{"formula": "bare ruthenium (0001) substrate", "case": "band of the symmetric C-H stretch of CH3 bonded to three Ru (one mode per cell) at the reacting site after the step OMe* → O* + CH3* (earlier: OMe is adsorbed alone), 1.0 nm² surface cell", "xc": "rev-vdW-DF2", "remark": "the product may have lower forms", "mean internuclear distance r of the bonds taking part in the stretch [angstrom]": 1.125}
{"formula": "first transition state in the aqueous cleavage of the Al-O bond of [Al(OH)3-OSi(OH)3]⁻ (a cluster model of a silicate of Al) by H2O2 (keeping its O-O bond)", "case": "3 further explicit waters, etchant at 1 mol/L, a path on which the metal first binds the new group; at this point: Al-O forms and H transfer", "xc": "ωB97M-V/SMD//B3LYP-D4", "Wiberg bond index (WBI) for the Al-O bond to the departing group": 0.54, "IAO partial charge of the central Al [e]": 1.45, "IAO-derived partial atomic charge on the O being displaced [e]": -1.09, "Wiberg bond order of the Al–O bond being formed": 0.30}
{"formula": "Cl-covered Rh(100) at a coverage of 10.5 Cl atoms/nm², starting from the clean surface", "case": "removal of one surface atom as Rh(g), 1.15 nm² supercell", "xc": "r2SCAN+rVV10", "remark": "not checked against measurements; an upper bound; r2SCAN+rVV10's magnetism here may be an artefact", "lowest-energy removal cost among the sites examined, any ligands taken off the surface [eV]": 6.01}
{"formula": "a-SiO₂ with OH:Si = 1:6 (Si₃₆O₇₅H₆ cell)", "case": "reaction Si-OH + HBr → Si-Br + H2O of one molecule with one Si-OH bond, scission of one typical 1.61 Å bond, first shell of attacked Si: 4 O, of departing O: 1 H + 1 Si, O-centered angle involving this bond 125°", "xc": "r2SCAN+rVV10", "remark": "the glass is a bond-switching model; rough, as the saddle's unstable mode wasn't resolved; a higher saddle may lie on the way", "ZPE correction to the barrier measured from the separated reactants (free gas and empty glass) [eV]": 0.14}